Relaxed structures from a DFT study of the reaction Ta-O-H* + InMe3 → Ta-O-InMe2* + CH4 (next cycle's ligand exchange; following O-H* + TaCl5 → O-TaCl4* + HCl and then O-TaCl4* + H2O → O-TaCl3(OH)* + HCl and then O-TaCl3(OH)* + H2O → O-TaCl2(OH)2* + HCl and then O-TaCl2(OH)2* + H2O → O-TaCl(OH)3* + HCl and then O-TaCl(OH)3* + H2O → O-Ta(OH)4* + HCl; the grafted Ta is bonded to one O and one OH of the surface) on α-cristobalite SiO2(101) with 4.9 single silanols per nm²

They can include metastable forms, forms that only their symmetry keeps from distorting, and reference structures, such as a clean host or a free molecule. Many lattices were held, and may come from another functional. Learned potentials proposed many of the starting structures, and made any amorphous part.

A slab (3 C, 28 H, 1 In, 68 O, 32 Si and 1 Ta atoms), relaxed in r2SCAN+rVV10 with the first 40 atoms held:
133
Lattice="12.8567 0 0 -2.0524 12.6918 0 0 0 27.5" pbc="T T F"
H 7.08 2.814 6
H 3.353 5.987 6
H -0.375 9.16 6
H 8.755 12.333 6
H 1.73 0.184 6.474
H 10.859 3.357 6.474
H 7.132 6.53 6.474
H 3.405 9.703 6.474
O 5.86 1.102 7.332
O 2.133 4.275 7.332
O 11.262 7.448 7.332
O 7.535 10.621 7.332
Si 6.589 2.542 7.355
Si 2.862 5.715 7.355
Si -0.866 8.888 7.355
Si 8.264 12.061 7.355
Si 2.254 0.295 7.843
O 9.267 0.518 7.773
Si 11.383 3.467 7.843
O 5.539 3.691 7.773
Si 7.656 6.64 7.843
O 1.812 6.864 7.773
Si 3.929 9.813 7.843
O 10.941 10.037 7.773
O 0 2.816 7.898
O 9.129 5.989 7.898
O 5.402 9.162 7.898
O 1.675 12.335 7.898
Si 5.232 0.017 8.345
O 2.383 1.84 8.29
Si 1.505 3.19 8.345
O 11.512 5.013 8.29
Si 10.634 6.363 8.345
O 7.785 8.186 8.29
Si 6.907 9.536 8.345
O 4.058 11.358 8.29
O 7.806 2.577 8.414
O 4.078 5.75 8.414
O 0.351 8.923 8.414
O 9.481 12.096 8.414
Si 1.652 8.065 8.847
Si 9.107 1.719 8.854
O 10.407 2.677 8.866
Si 5.378 4.891 8.854
O 6.679 5.85 8.865
O 2.953 9.022 8.866
Si 10.783 11.238 8.856
O -0.774 12.196 8.865
O 5.217 0.678 9.815
O 1.528 3.849 9.813
O 10.639 7.003 9.828
O 6.911 10.176 9.826
O 5.194 4.309 10.35
O 1.46 7.464 10.331
O 8.934 1.134 10.356
O 10.614 10.664 10.359
O 0.067 2.192 11.225
Si 0.844 3.615 11.249
Si 4.55 0.473 11.267
O 9.15 5.388 11.265
Si 9.965 6.788 11.276
O 5.45 8.558 11.296
Si 6.245 9.968 11.276
O 1.726 11.741 11.284
O 3.551 1.687 11.614
O -0.194 4.815 11.557
O 8.976 8.021 11.612
O 5.228 11.188 11.588
Si 9.417 1.378 11.886
Si 5.658 4.533 11.887
Si 1.924 7.695 11.863
Si 11.09 10.897 11.894
O 3.394 7.082 12.132
O 10.883 0.776 12.172
O 9.516 2.949 12.224
O 7.124 3.916 12.158
O 5.792 6.11 12.223
O 2.054 9.265 12.202
O -0.302 10.283 12.173
O -1.648 12.468 12.243
O 5.758 0.509 12.345
Si 12.439 1.156 12.382
O 1.992 3.664 12.382
Si 8.667 4.314 12.388
O 11.124 6.785 12.407
Si 4.935 7.463 12.377
O 7.413 10.005 12.392
Si 1.255 10.656 12.4
Si -0.405 5.917 12.729
Si 5.011 12.34 12.7
O 8.36 0.597 12.849
Si 3.309 2.804 12.78
O 4.596 3.788 12.846
O 0.868 6.912 12.802
Si 8.742 9.152 12.752
O 10.018 10.139 12.842
O -0.156 1.843 13.835
O 8.905 4.942 13.87
O 5.13 8.077 13.886
O 1.618 11.252 13.855
O -0.721 5.164 14.14
O 4.659 11.592 14.129
H 0.762 1.808 14.153
O 2.927 2.126 14.191
H 9.82 4.925 14.184
H 6.047 8.172 14.186
O 8.36 8.469 14.181
H -0.328 4.291 14.271
H 2.762 5.878 14.444
H -0.251 8.757 14.385
H 8.917 7.754 14.505
H 3.572 1.533 14.651
H 3.869 8.927 14.829
H 5.218 11.704 14.916
O 3.128 9.371 15.293
O 4.667 0.53 15.435
H -1.009 7.543 15.42
C -0.315 8.39 15.411
C 2.76 5.976 15.531
Ta 2.666 11.26 15.491
H 3.793 6.053 15.879
H 5.251 1.021 16.022
H 2.332 5.061 15.95
H -0.727 9.184 16.038
In 1.606 7.694 16.181
O 4.253 11.533 16.64
O 1.374 10.943 16.788
H 4.533 10.828 17.23
H 1.296 10.136 17.331
C 1.974 8.307 18.283
H 2.96 8.763 18.414
H 1.231 8.946 18.777
H 1.981 7.375 18.858

A slab (3 C, 28 H, 1 In, 68 O, 32 Si and 1 Ta atoms), relaxed in r2SCAN+rVV10 with the first 40 atoms held:
133
Lattice="12.8567 0 0 -2.0524 12.6918 0 0 0 27.5" pbc="T T F"
H 7.08 2.814 6
H 3.353 5.987 6
H -0.375 9.16 6
H 8.755 12.333 6
H 1.73 0.184 6.474
H 10.859 3.357 6.474
H 7.132 6.53 6.474
H 3.405 9.703 6.474
O 5.86 1.102 7.332
O 2.133 4.275 7.332
O 11.262 7.448 7.332
O 7.535 10.621 7.332
Si 6.589 2.542 7.355
Si 2.862 5.715 7.355
Si -0.866 8.888 7.355
Si 8.264 12.061 7.355
Si 2.254 0.295 7.843
O 9.267 0.518 7.773
Si 11.383 3.467 7.843
O 5.539 3.691 7.773
Si 7.656 6.64 7.843
O 1.812 6.864 7.773
Si 3.929 9.813 7.843
O 10.941 10.037 7.773
O 0 2.816 7.898
O 9.129 5.989 7.898
O 5.402 9.162 7.898
O 1.675 12.335 7.898
Si 5.232 0.017 8.345
O 2.383 1.84 8.29
Si 1.505 3.19 8.345
O 11.512 5.013 8.29
Si 10.634 6.363 8.345
O 7.785 8.186 8.29
Si 6.907 9.536 8.345
O 4.058 11.358 8.29
O 7.806 2.577 8.414
O 4.078 5.75 8.414
O 0.351 8.923 8.414
O 9.481 12.096 8.414
Si 1.65 8.066 8.842
Si 9.108 1.719 8.858
O 10.407 2.679 8.864
Si 5.377 4.89 8.854
O 6.68 5.848 8.865
O 2.955 9.017 8.868
Si 10.779 11.238 8.854
O -0.775 12.193 8.864
O 5.229 0.67 9.818
O 1.538 3.852 9.811
O 10.663 7.004 9.828
O 6.923 10.176 9.824
O 1.453 7.456 10.33
O 10.571 10.664 10.349
O 8.949 1.158 10.369
O 5.183 4.313 10.351
O 0.09 2.206 11.246
Si 4.577 0.472 11.282
Si 0.883 3.617 11.259
O 9.187 5.381 11.26
Si 9.991 6.786 11.273
O 5.465 8.574 11.307
Si 6.261 9.987 11.279
O 1.714 11.764 11.293
O 3.592 1.706 11.616
O -0.134 4.844 11.571
O 8.995 8.008 11.61
O 5.261 11.215 11.579
Si 1.953 7.743 11.835
Si 9.427 1.389 11.904
Si 5.66 4.541 11.883
Si 11.08 10.883 11.875
O 7.133 3.928 12.125
O 3.402 7.101 12.133
O -0.315 10.24 12.082
O 10.901 0.8 12.183
O 5.797 6.119 12.214
O 2.068 9.305 12.162
O -1.646 12.453 12.229
O 9.528 2.962 12.264
O 5.781 0.496 12.361
Si 12.462 1.152 12.391
O 2.032 3.681 12.385
Si 8.67 4.323 12.38
O 11.157 6.787 12.407
Si 4.951 7.478 12.381
O 7.439 10.007 12.387
Si 1.219 10.674 12.395
Si -0.361 5.945 12.727
Si 5.036 12.327 12.739
Si 3.337 2.797 12.797
O 0.899 6.988 12.844
Si 8.751 9.136 12.753
O 10.03 10.12 12.849
O 8.373 0.614 12.863
O 4.613 3.804 12.867
O -0.107 1.827 13.846
O 8.869 4.997 13.855
O 5.111 8.064 13.898
O 1.449 11.222 13.868
H 0.818 1.783 14.149
O 4.726 11.516 14.115
O 2.934 2.124 14.196
H 9.748 4.896 14.241
O -0.578 5.233 14.178
H 6.012 8.254 14.198
O 8.373 8.418 14.166
H -0.25 4.328 14.27
H 8.769 7.559 14.352
H 3.053 5.615 14.533
H -0.749 8.853 14.494
H 3.548 1.469 14.664
H 3.692 8.914 14.782
H 5.129 11.683 14.982
O 2.84 9.192 15.165
O 4.517 0.497 15.418
In 1.41 7.545 15.412
C 2.765 5.907 15.545
C -0.503 8.466 15.485
Ta 2.457 11.187 15.576
H 11.605 7.728 15.78
H 2.307 5.051 16.042
H 4.964 0.974 16.123
H 3.659 6.213 16.091
H -0.473 9.29 16.197
O 4.147 11.314 16.593
O 1.281 10.867 16.807
H 4.182 11.037 17.511
H 1.493 8.811 18.048
H 0.816 7.164 18.283
H 2.586 7.403 18.282
C 1.626 7.848 18.546
H 1.597 8.009 19.624

A slab (3 C, 28 H, 1 In, 68 O, 32 Si and 1 Ta atoms), relaxed in r2SCAN+rVV10 with the first 40 atoms held:
133
Lattice="12.8567 0 0 -2.0524 12.6918 0 0 0 27.5" pbc="T T F"
H 7.08 2.814 6
H 3.353 5.987 6
H -0.375 9.16 6
H 8.755 12.333 6
H 1.73 0.184 6.474
H 10.859 3.357 6.474
H 7.132 6.53 6.474
H 3.405 9.703 6.474
O 5.86 1.102 7.332
O 2.133 4.275 7.332
O 11.262 7.448 7.332
O 7.535 10.621 7.332
Si 6.589 2.542 7.355
Si 2.862 5.715 7.355
Si -0.866 8.888 7.355
Si 8.264 12.061 7.355
Si 2.254 0.295 7.843
O 9.267 0.518 7.773
Si 11.383 3.467 7.843
O 5.539 3.691 7.773
Si 7.656 6.64 7.843
O 1.812 6.864 7.773
Si 3.929 9.813 7.843
O 10.941 10.037 7.773
O 0 2.816 7.898
O 9.129 5.989 7.898
O 5.402 9.162 7.898
O 1.675 12.335 7.898
Si 5.232 0.017 8.345
O 2.383 1.84 8.29
Si 1.505 3.19 8.345
O 11.512 5.013 8.29
Si 10.634 6.363 8.345
O 7.785 8.186 8.29
Si 6.907 9.536 8.345
O 4.058 11.358 8.29
O 7.806 2.577 8.414
O 4.078 5.75 8.414
O 0.351 8.923 8.414
O 9.481 12.096 8.414
Si 1.65 8.066 8.842
Si 9.108 1.719 8.858
O 10.408 2.679 8.865
Si 5.377 4.89 8.853
O 6.68 5.848 8.866
O 2.955 9.018 8.869
Si 10.779 11.238 8.854
O -0.774 12.192 8.865
O 5.228 0.668 9.819
O 1.538 3.852 9.812
O 10.664 7.005 9.827
O 6.925 10.174 9.825
O 5.18 4.314 10.35
O 1.452 7.456 10.329
O 10.57 10.665 10.35
O 8.947 1.162 10.371
O 0.094 2.201 11.244
Si 4.579 0.47 11.284
Si 0.883 3.614 11.258
O 9.19 5.376 11.254
Si 9.993 6.782 11.272
O 5.464 8.574 11.305
Si 6.263 9.986 11.279
O 1.716 11.761 11.296
O 3.594 1.703 11.62
O -0.138 4.837 11.572
O 8.993 8.001 11.611
O 5.265 11.215 11.577
Si 1.951 7.738 11.835
Si 9.425 1.389 11.906
Si 5.658 4.542 11.881
Si 11.078 10.881 11.876
O 7.131 3.928 12.119
O 3.402 7.098 12.13
O -0.316 10.239 12.08
O 10.9 0.801 12.181
O 5.798 6.12 12.212
O 2.064 9.299 12.167
O -1.648 12.449 12.236
O 9.526 2.962 12.273
O 5.783 0.493 12.362
Si 12.461 1.15 12.39
O 2.033 3.68 12.384
Si 8.668 4.323 12.377
O 11.157 6.782 12.407
Si 4.95 7.478 12.379
O 7.439 10.001 12.388
Si 1.218 10.671 12.395
Si -0.361 5.938 12.728
Si 5.038 12.323 12.741
Si 3.338 2.798 12.798
O 0.899 6.98 12.843
Si 8.751 9.129 12.754
O 10.03 10.114 12.848
O 8.374 0.612 12.865
O 4.614 3.805 12.866
O -0.111 1.831 13.843
O 8.86 5.011 13.847
O 5.109 8.063 13.897
O 1.447 11.22 13.87
H 0.813 1.787 14.149
O 4.734 11.505 14.113
O 2.935 2.127 14.199
H 9.732 4.902 14.245
O -0.58 5.227 14.179
H 6.009 8.258 14.197
O 8.379 8.406 14.166
H -0.262 4.318 14.269
H 8.741 7.527 14.325
H 3.088 5.645 14.535
H -0.69 8.926 14.48
H 3.552 1.473 14.663
H 3.696 8.921 14.783
H 5.124 11.677 14.986
O 2.845 9.198 15.171
O 4.531 0.503 15.402
In 1.415 7.551 15.411
C 2.757 5.902 15.544
C -0.489 8.49 15.461
Ta 2.461 11.194 15.573
H 11.599 7.75 15.691
H 2.268 5.032 15.986
H 4.99 0.98 16.099
H 3.627 6.175 16.142
H -0.476 9.281 16.21
O 4.156 11.328 16.584
O 1.289 10.884 16.81
H 4.194 11.064 17.505
H 1.601 8.82 18.008
H 0.718 7.271 18.214
H 2.5 7.296 18.348
C 1.584 7.859 18.529
H 1.488 8.051 19.598

A slab (3 C, 28 H, 1 In, 68 O, 32 Si and 1 Ta atoms), relaxed in r2SCAN+rVV10 with the first 40 atoms held:
133
Lattice="12.8567 0 0 -2.0524 12.6918 0 0 0 27.5" pbc="T T F"
H 7.08 2.814 6
H 3.353 5.987 6
H -0.375 9.16 6
H 8.755 12.333 6
H 1.73 0.184 6.474
H 10.859 3.357 6.474
H 7.132 6.53 6.474
H 3.405 9.703 6.474
O 5.86 1.102 7.332
O 2.133 4.275 7.332
O 11.262 7.448 7.332
O 7.535 10.621 7.332
Si 6.589 2.542 7.355
Si 2.862 5.715 7.355
Si -0.866 8.888 7.355
Si 8.264 12.061 7.355
Si 2.254 0.295 7.843
O 9.267 0.518 7.773
Si 11.383 3.467 7.843
O 5.539 3.691 7.773
Si 7.656 6.64 7.843
O 1.812 6.864 7.773
Si 3.929 9.813 7.843
O 10.941 10.037 7.773
O 0 2.816 7.898
O 9.129 5.989 7.898
O 5.402 9.162 7.898
O 1.675 12.335 7.898
Si 5.232 0.017 8.345
O 2.383 1.84 8.29
Si 1.505 3.19 8.345
O 11.512 5.013 8.29
Si 10.634 6.363 8.345
O 7.785 8.186 8.29
Si 6.907 9.536 8.345
O 4.058 11.358 8.29
O 7.806 2.577 8.414
O 4.078 5.75 8.414
O 0.351 8.923 8.414
O 9.481 12.096 8.414
Si 1.65 8.064 8.849
Si 9.107 1.72 8.855
O 10.407 2.678 8.866
Si 5.378 4.89 8.853
O 6.679 5.85 8.865
O 2.954 9.019 8.867
Si 10.783 11.238 8.855
O -0.775 12.196 8.864
O 5.224 0.682 9.813
O 1.525 3.856 9.809
O 10.65 7.009 9.825
O 6.912 10.172 9.829
O 5.194 4.302 10.348
O 1.452 7.462 10.335
O 8.94 1.145 10.361
O 10.604 10.663 10.356
O 0.072 2.2 11.23
Si 0.85 3.622 11.248
Si 4.552 0.469 11.264
O 9.159 5.389 11.251
Si 9.973 6.79 11.268
O 5.453 8.565 11.311
Si 6.252 9.973 11.284
O 1.719 11.743 11.255
O 3.555 1.687 11.614
O -0.184 4.826 11.564
O 8.978 8.019 11.602
O 5.244 11.197 11.6
Si 9.421 1.39 11.892
Si 5.658 4.531 11.884
Si 1.922 7.708 11.864
Si 11.088 10.895 11.889
O 3.388 7.082 12.131
O 10.887 0.79 12.181
O 9.521 2.962 12.236
O 7.128 3.925 12.156
O 5.789 6.11 12.211
O 2.052 9.279 12.184
O -0.305 10.276 12.155
O -1.652 12.466 12.237
O 5.755 0.499 12.347
Si 12.446 1.16 12.385
O 2.006 3.68 12.369
Si 8.671 4.327 12.381
O 11.13 6.792 12.403
Si 4.93 7.461 12.376
O 7.424 10.005 12.399
Si 1.251 10.672 12.389
Si -0.396 5.929 12.731
Si 5.016 12.346 12.715
Si 3.309 2.801 12.778
O 0.872 6.932 12.826
Si 8.748 9.141 12.75
O 10.021 10.132 12.845
O 8.36 0.615 12.852
O 4.601 3.785 12.85
O -0.136 1.842 13.838
O 1.589 11.288 13.828
O 8.91 4.983 13.855
O 5.1 8.045 13.896
H 0.79 1.82 14.14
O -0.711 5.184 14.15
O 4.668 11.615 14.147
O 2.902 2.141 14.187
H 9.824 4.948 14.173
H 6.006 8.192 14.202
O 8.383 8.43 14.171
H -0.345 4.297 14.27
H -0.371 8.734 14.32
H 8.826 7.6 14.379
H 3.525 1.526 14.671
H 3.722 8.868 14.755
H 5.252 11.664 14.919
O 2.978 9.312 15.201
H -1.013 7.483 15.412
C -0.56 8.474 15.361
O 4.527 0.565 15.474
Ta 2.616 11.275 15.506
H -1.235 9.214 15.794
H 5.09 1.061 16.075
In 1.251 8.544 16.491
O 4.232 11.488 16.625
O 1.409 10.761 16.719
H 4.27 11.087 17.496
H 3.309 7.199 17.603
C 2.456 7.713 18.047
H 11.403 8.678 18.447
H -0.457 10.158 18.537
H 1.898 7.013 18.668
H 2.818 8.534 18.668
C -0.834 9.3 19.095
H 0.001 8.714 19.478
H -1.435 9.65 19.933

A slab (3 C, 28 H, 1 In, 68 O, 32 Si and 1 Ta atoms), relaxed in r2SCAN+rVV10 with the first 40 atoms held:
133
Lattice="12.8567 0 0 -2.0524 12.6918 0 0 0 27.5" pbc="T T F"
H 7.08 2.814 6
H 3.353 5.987 6
H -0.375 9.16 6
H 8.755 12.333 6
H 1.73 0.184 6.474
H 10.859 3.357 6.474
H 7.132 6.53 6.474
H 3.405 9.703 6.474
O 5.86 1.102 7.332
O 2.133 4.275 7.332
O 11.262 7.448 7.332
O 7.535 10.621 7.332
Si 6.589 2.542 7.355
Si 2.862 5.715 7.355
Si -0.866 8.888 7.355
Si 8.264 12.061 7.355
Si 2.254 0.295 7.843
O 9.267 0.518 7.773
Si 11.383 3.467 7.843
O 5.539 3.691 7.773
Si 7.656 6.64 7.843
O 1.812 6.864 7.773
Si 3.929 9.813 7.843
O 10.941 10.037 7.773
O 0 2.816 7.898
O 9.129 5.989 7.898
O 5.402 9.162 7.898
O 1.675 12.335 7.898
Si 5.232 0.017 8.345
O 2.383 1.84 8.29
Si 1.505 3.19 8.345
O 11.512 5.013 8.29
Si 10.634 6.363 8.345
O 7.785 8.186 8.29
Si 6.907 9.536 8.345
O 4.058 11.358 8.29
O 7.806 2.577 8.414
O 4.078 5.75 8.414
O 0.351 8.923 8.414
O 9.481 12.096 8.414
Si 1.652 8.063 8.848
Si 9.107 1.719 8.855
O 10.407 2.677 8.865
Si 5.378 4.891 8.853
O 6.679 5.85 8.865
O 2.953 9.022 8.866
Si 10.782 11.237 8.855
O -0.775 12.196 8.864
O 5.226 0.686 9.811
O 1.52 3.843 9.817
O 10.651 7.009 9.824
O 6.904 10.189 9.822
O 5.193 4.307 10.348
O 1.466 7.451 10.33
O 8.935 1.144 10.361
O 10.605 10.653 10.353
O 9.164 5.384 11.248
O 1.687 11.764 11.237
Si 4.538 0.481 11.254
O 0.05 2.215 11.257
Si 0.844 3.629 11.261
Si 9.968 6.79 11.265
O 5.45 8.558 11.272
Si 6.239 9.972 11.271
O 3.55 1.704 11.601
O -0.168 4.852 11.569
O 8.964 8.016 11.586
O 5.22 11.183 11.608
Si 9.41 1.386 11.894
Si 5.658 4.536 11.884
Si 1.926 7.719 11.859
Si 11.077 10.889 11.889
O 3.393 7.106 12.149
O 2.062 9.298 12.137
O 10.872 0.781 12.188
O 9.513 2.956 12.243
O 7.128 3.93 12.154
O 5.787 6.114 12.214
O -0.314 10.277 12.171
O -1.666 12.462 12.224
O 5.732 0.49 12.349
Si 12.431 1.154 12.396
O 1.998 3.673 12.39
Si 8.671 4.328 12.383
O 11.118 6.804 12.405
Si 4.942 7.473 12.367
O 7.412 10.007 12.385
Si 1.244 10.673 12.356
Si -0.399 5.957 12.735
Si 8.731 9.136 12.736
Si 4.997 12.343 12.711
O 8.341 0.608 12.848
Si 3.312 2.806 12.781
O 4.605 3.784 12.848
O 0.856 6.976 12.819
O 10.008 10.122 12.839
O 1.624 11.272 13.801
O -0.151 1.802 13.862
O 8.909 4.991 13.852
O 5.176 8.104 13.862
O -0.727 5.216 14.148
H 6.1 8.198 14.146
O 8.341 8.417 14.147
H 0.772 1.777 14.167
O 2.932 2.111 14.183
H 9.819 4.951 14.182
O 4.649 11.624 14.158
H -0.253 4.401 14.349
H 2.61 5.752 14.383
H 8.779 7.587 14.367
H 3.571 1.516 14.65
H 3.924 8.99 14.71
H 5.242 11.703 14.921
H -0.04 8.679 15.136
O 3.142 9.364 15.168
C 2.99 5.826 15.403
H 4.082 5.856 15.368
O 4.623 0.498 15.47
Ta 2.622 11.227 15.469
H 2.701 4.917 15.94
H -0.45 7.149 15.892
H 5.206 0.971 16.073
C 0.078 8.093 16.054
In 2.186 7.56 16.438
H 0.744 9.999 16.682
O 1.25 10.83 16.657
O 4.13 11.463 16.708
H -0.452 8.598 16.872
H 4.335 10.745 17.317
H 4.211 8.343 18.141
C 3.125 8.29 18.27
H 2.747 9.281 18.537
H 2.933 7.624 19.116

A slab (3 C, 28 H, 1 In, 68 O, 32 Si and 1 Ta atoms), relaxed in r2SCAN+rVV10 with the first 40 atoms held:
133
Lattice="12.8567 0 0 -2.0524 12.6918 0 0 0 27.5" pbc="T T F"
H 7.08 2.814 6
H 3.353 5.987 6
H -0.375 9.16 6
H 8.755 12.333 6
H 1.73 0.184 6.474
H 10.859 3.357 6.474
H 7.132 6.53 6.474
H 3.405 9.703 6.474
O 5.86 1.102 7.332
O 2.133 4.275 7.332
O 11.262 7.448 7.332
O 7.535 10.621 7.332
Si 6.589 2.542 7.355
Si 2.862 5.715 7.355
Si -0.866 8.888 7.355
Si 8.264 12.061 7.355
Si 2.254 0.295 7.843
O 9.267 0.518 7.773
Si 11.383 3.467 7.843
O 5.539 3.691 7.773
Si 7.656 6.64 7.843
O 1.812 6.864 7.773
Si 3.929 9.813 7.843
O 10.941 10.037 7.773
O 0 2.816 7.898
O 9.129 5.989 7.898
O 5.402 9.162 7.898
O 1.675 12.335 7.898
Si 5.232 0.017 8.345
O 2.383 1.84 8.29
Si 1.505 3.19 8.345
O 11.512 5.013 8.29
Si 10.634 6.363 8.345
O 7.785 8.186 8.29
Si 6.907 9.536 8.345
O 4.058 11.358 8.29
O 7.806 2.577 8.414
O 4.078 5.75 8.414
O 0.351 8.923 8.414
O 9.481 12.096 8.414
Si 1.651 8.063 8.848
Si 9.107 1.719 8.855
O 10.407 2.677 8.865
Si 5.378 4.891 8.853
O 6.679 5.85 8.865
O 2.953 9.022 8.866
Si 10.782 11.237 8.855
O -0.775 12.195 8.864
O 5.228 0.688 9.81
O 1.521 3.843 9.817
O 10.652 7.009 9.824
O 6.905 10.188 9.823
O 5.193 4.308 10.349
O 1.465 7.45 10.33
O 8.935 1.143 10.361
O 10.604 10.653 10.353
O 9.17 5.379 11.247
O 1.695 11.759 11.231
Si 4.541 0.478 11.253
O 0.055 2.211 11.256
Si 0.847 3.626 11.261
Si 9.972 6.787 11.265
O 5.457 8.554 11.274
Si 6.244 9.969 11.273
O 3.55 1.698 11.604
O -0.167 4.848 11.571
O 8.966 8.01 11.589
O 5.223 11.178 11.612
Si 9.412 1.383 11.894
Si 5.66 4.533 11.885
Si 1.929 7.715 11.858
Si 11.08 10.886 11.888
O 7.131 3.927 12.15
O 3.396 7.101 12.144
O 2.066 9.293 12.138
O 10.875 0.778 12.186
O 9.515 2.952 12.245
O 5.79 6.111 12.218
O -0.31 10.276 12.162
O -1.664 12.458 12.227
O 5.736 0.488 12.347
Si 12.434 1.151 12.396
O 2.002 3.672 12.388
Si 8.674 4.324 12.381
O 11.123 6.802 12.404
Si 4.944 7.469 12.367
O 7.418 10.005 12.384
Si 1.248 10.669 12.351
Si -0.395 5.953 12.736
Si 8.736 9.132 12.738
Si 4.999 12.34 12.713
O 8.345 0.604 12.848
Si 3.314 2.803 12.782
O 4.608 3.779 12.847
O 0.863 6.97 12.822
O 10.016 10.115 12.841
O 1.626 11.273 13.794
O -0.15 1.801 13.861
O 8.909 4.989 13.851
O 5.17 8.102 13.863
H 0.773 1.778 14.166
O 2.931 2.112 14.185
H 9.819 4.951 14.181
O -0.725 5.214 14.15
H 6.092 8.196 14.151
O 8.344 8.416 14.151
O 4.646 11.624 14.161
H -0.256 4.395 14.349
H 2.692 5.781 14.43
H 8.781 7.586 14.372
H 3.568 1.515 14.653
H 3.912 8.985 14.711
H 5.24 11.696 14.922
H -0.046 8.636 15.168
O 3.132 9.36 15.174
O 4.614 0.497 15.472
C 3.021 5.834 15.47
H 4.113 5.841 15.492
Ta 2.615 11.226 15.467
H 2.684 4.925 15.978
H -0.431 7.115 15.955
H 5.194 0.969 16.078
C 0.083 8.069 16.097
In 2.201 7.573 16.483
O 1.237 10.829 16.649
H 0.742 9.991 16.685
O 4.12 11.459 16.71
H -0.453 8.583 16.905
H 4.323 10.735 17.313
H 4.217 8.39 18.184
C 3.131 8.324 18.312
H 2.743 9.309 18.582
H 2.95 7.654 19.157

A slab (3 C, 28 H, 1 In, 68 O, 32 Si and 1 Ta atoms), relaxed in r2SCAN+rVV10 with the first 40 atoms held:
133
Lattice="12.8567 0 0 -2.0524 12.6918 0 0 0 27.5" pbc="T T F"
H 7.08 2.814 6
H 3.353 5.987 6
H -0.375 9.16 6
H 8.755 12.333 6
H 1.73 0.184 6.474
H 10.859 3.357 6.474
H 7.132 6.53 6.474
H 3.405 9.703 6.474
O 5.86 1.102 7.332
O 2.133 4.275 7.332
O 11.262 7.448 7.332
O 7.535 10.621 7.332
Si 6.589 2.542 7.355
Si 2.862 5.715 7.355
Si -0.866 8.888 7.355
Si 8.264 12.061 7.355
Si 2.254 0.295 7.843
O 9.267 0.518 7.773
Si 11.383 3.467 7.843
O 5.539 3.691 7.773
Si 7.656 6.64 7.843
O 1.812 6.864 7.773
Si 3.929 9.813 7.843
O 10.941 10.037 7.773
O 0 2.816 7.898
O 9.129 5.989 7.898
O 5.402 9.162 7.898
O 1.675 12.335 7.898
Si 5.232 0.017 8.345
O 2.383 1.84 8.29
Si 1.505 3.19 8.345
O 11.512 5.013 8.29
Si 10.634 6.363 8.345
O 7.785 8.186 8.29
Si 6.907 9.536 8.345
O 4.058 11.358 8.29
O 7.806 2.577 8.414
O 4.078 5.75 8.414
O 0.351 8.923 8.414
O 9.481 12.096 8.414
Si 1.652 8.064 8.846
Si 9.107 1.719 8.855
O 10.407 2.677 8.866
Si 5.378 4.891 8.853
O 6.679 5.85 8.865
O 2.953 9.022 8.866
Si 10.782 11.236 8.855
O -0.776 12.196 8.864
O 5.228 0.688 9.81
O 1.511 3.838 9.822
O 10.653 7.01 9.823
O 6.907 10.192 9.821
O 5.195 4.309 10.35
O 1.468 7.451 10.327
O 10.608 10.642 10.348
O 8.935 1.143 10.361
O 9.174 5.375 11.243
O 1.686 11.771 11.238
Si 4.541 0.485 11.253
O 0.052 2.219 11.283
Si 0.848 3.631 11.276
Si 9.97 6.787 11.262
O 5.462 8.554 11.265
Si 6.245 9.972 11.27
O 3.555 1.709 11.601
O -0.156 4.859 11.598
O 8.958 8.006 11.582
O 5.22 11.178 11.609
Si 9.413 1.378 11.894
Si 5.665 4.534 11.884
Si 1.939 7.728 11.85
Si 11.083 10.877 11.883
O 7.136 3.928 12.15
O 3.401 7.105 12.14
O 2.085 9.307 12.12
O 10.874 0.769 12.185
O 9.518 2.948 12.246
O 5.795 6.112 12.219
O -0.305 10.269 12.162
O -1.662 12.451 12.209
O 5.736 0.493 12.346
Si 12.433 1.139 12.404
O 2.009 3.676 12.398
Si 8.68 4.321 12.379
O 11.118 6.808 12.402
Si 4.949 7.472 12.36
O 7.419 10.006 12.382
Si 1.251 10.671 12.351
Si -0.389 5.983 12.744
Si 8.734 9.129 12.732
Si 4.997 12.339 12.71
O 8.342 0.603 12.847
Si 3.322 2.807 12.785
O 0.866 7.003 12.819
O 10.017 10.107 12.835
O 4.616 3.783 12.852
O 8.916 4.99 13.847
O 1.635 11.258 13.8
O -0.158 1.751 13.884
O 5.173 8.111 13.854
O 8.344 8.407 14.142
H 0.766 1.748 14.183
O 2.949 2.111 14.189
H 9.822 4.938 14.185
O -0.714 5.298 14.184
H 6.093 8.205 14.15
O 4.646 11.615 14.154
H 8.755 7.558 14.343
H -0.116 4.615 14.506
H 2.519 6.067 14.601
H 3.58 1.508 14.654
H 3.919 9.021 14.663
H 5.211 11.741 14.931
H 4.118 5.547 15.16
O 3.16 9.34 15.198
O 4.607 0.47 15.504
C 3.118 5.841 15.487
Ta 2.61 11.201 15.48
H 2.66 4.987 15.996
H 5.191 0.944 16.106
O 1.221 10.798 16.645
O 4.124 11.418 16.708
In 3.153 7.567 16.809
H 5.682 8.714 16.939
H 1.058 9.981 17.142
H 4.507 10.64 17.132
H 0.431 8.15 17.184
C 5.011 8.304 17.702
C 1.274 7.987 17.867
H 5.549 7.484 18.185
H 1.017 7.091 18.44
H 4.838 9.064 18.471
H 1.33 8.803 18.597
